First-principles data

When CoPtAl₂ [P4/mmm, #123] is calculated with r2SCAN, the density of states within about 0.2 eV of the Fermi level is 0.281 states/eV per atom, the mean Fermi velocity is 7.908 10⁵ m/s, the spin polarisation near the Fermi level is 20.57 % and the largest spin moment on one atom is 1.027 μB. When the (0 1 0) surface of SnS [Pnma, #62] (thickness t = 8.1 Å) is calculated with rVV10, the ionization potential is 5.25 eV. When SnS (Pnma) is measured, the ionisation energy is 4.71 eV (single crystal, 300 K, XPS). We ran MACE-MPA-0 (machine-learned potential) on MgSn₂Zn₉O₁₂ [P31m, #157] and found that its volume is 13.3 Å³ per atom. When a two-dimensional (2D) nanosheet of Janus SnSSe (2-layer slab) is calculated with LDA, the calculated smallest direct gap is 1.124 eV. We ran PBE on neutral V_Sn (site 2 of 2) in Au₃Ag₃Sn₂ [P6̄m2, #187] (calculated in a cell of 24 atoms) (remark: doubtful) and found that its density of states within about 0.4 eV of the Fermi level is 0.274 states/eV per atom. When NaLiMgC₂O₆ [R3, #146] is calculated with SevenNet-0 (machine-learned potential), the formation energy is -1.96 eV per atom. We ran LDA on Ir₂PdNiSi₄ [Pm, #6] and found that its density of states within about 0.4 eV of the Fermi level is 0.270 states/eV per atom. When PbGeBi₂Te₅ [P1, #1] is calculated with GLLB-SC, the hole mass (harmonic mean over directions) is 0.209 m_e.